compound & symmetry & case & theory & result \\
\hline
MoW$_3$GeSi$_7$ & Cm & - & DFT-PBEsol & formation energy from the elements -0.43 eV/atom \\
VZrSe$_4$ & Pc & +0.8% biaxial strain in the (001) plane & DFT-PBEsol & mean atomic volume 21.4 A^3/atom \\
rock-salt yttrium monoselenide & - & +2.4% biaxial strain in the (001) plane, other dimensions held & DFT (LDA) & lowest zone-center optical phonon frequency (negative if imaginary) 191.3 1/cm \\
Ru4GeSi3 & R3 & - & PET-OMAD-S (machine-learned potential) & lowest zone-center optical phonon frequency (negative if imaginary) 132.8 1/cm \\